Simulation summary

an N dangling bond (backed by two Si) with Se in place of the N near the interface of Si3N4 on the polar faces of GaN, 2.5 Å into the amorphous Si3N4 from interface 2, the N face, (000-1), of GaN against Si3N4 / r2SCAN (remark: one site in one model; not checked against measurements) / passivation reaction energy (negative if exothermic) exchanging atoms with trigonal Se and N2 molecules (Fermi level at mid-gap of GaN): -0.83 eV
Se substituted for the threefold N of a dangling bond backed by two Al and one Ga, near the interface of Si3N4 with the polar faces of Al0.25Ga0.75N, in the Al0.25Ga0.75N, 1.0 Å away from interface 2 with Si3N4, nitrogen face (000-1) / HISS (remark: one site in one model; not checked against measurements) / passivation reaction energy (negative if exothermic) exchanging atoms with trigonal Se and N2 molecules (Fermi level at mid-gap of Al0.25Ga0.75N): -0.82 eV
Se substituted for the threefold N of a dangling bond backed by two Ga and one Al, near the interface of SiO2 with the polar faces of Al0.25Ga0.75N, in the Al0.25Ga0.75N, 1.1 Å away from interface 2 with SiO2, nitrogen face (000-1) / r2SCAN (remark: one site in one model; not checked against measurements) / passivation reaction energy (negative if exothermic) exchanging atoms with trigonal Se and N2 molecules (Fermi level at mid-gap of Al0.25Ga0.75N): -0.41 eV